Crystal  Symmetry  Theory  Polycrystalline shear wave velocity [km/s]  θD from elastic constants [K]
Rb3AlGa2O6  C2/m  r²SCAN  3.407  483.4
Cd2Zn2STe2Se  Pm  Stillinger-Weber (force field)  2.271  250.9
monoclinic Si2Ge3C  No. 8  GGA-PBEsol  3.824  487.4
monoclinic Zn4Cd2SOTe4  No. 5  SevenNet-l3i5 (machine-learned potential)  1.698  191.3
orthorhombic BaO4Br2  No. 68  rVV10  1.742  216.9
orthorhombic Ba2Sr2AsBiO  No. 44  vdW-DF3-opt2  1.995  207.3
monoclinic ordered Mg0.25Cd0.75Se  No. 8  r²SCAN  1.760  193.9
SnB2ZrS3O3  P1  HSE  2.340  295.3
triclinic Bi2Sb4O8S  No. 2  r²SCAN  1.590  194.9
Sn2GeSiO8  Imm2  GGA-PBEsol  3.970  604.4
orthorhombic Pd4Sr4Sb3As  No. 44  PET-OMAD-S (machine-learned potential)  1.770  200.5
cubic HfRu4Si3  No. 229  r²SCAN  3.491  488.3
monoclinic ordered Lu2Te1.5S1.5  No. 6  GGA-PBEsol  1.746  191.0
triclinic ScRbGeBr3Cl3  No. 1  PET-OMat-S (machine-learned potential)  1.267  129.3
CdHgZn2Se3Te  P1  Stillinger-Weber (force field)  2.069  230.4
monoclinic AlLaTe2  No. 6  GGA-PBEsol  2.379  258.1
Na2AgBi  Cmcm  r²SCAN  1.615  177.1
orthorhombic Al5Sb3Se3  No. 25  GGA-PBEsol  2.160  235.8
triclinic VZnAgS3O  No. 1  GGA-PBEsol  1.728  208.0
monoclinic PtNi2Co6Ti3  No. 12  EAM (force field)  2.485  355.5
monoclinic Zn2CdMgSe3S  No. 8  CAM-B3LYP  2.386  273.9
tetragonal V8MoNb3  No. 115  PET-OMat-S (machine-learned potential)  2.777  377.0
CrB-type nickel monoboride  -  r²SCAN  4.070  680.4
monoclinic In3Zn3As2PTe3  No. 8  MACE-MPA-0+D3(BJ) (machine-learned potential)  2.000  220.1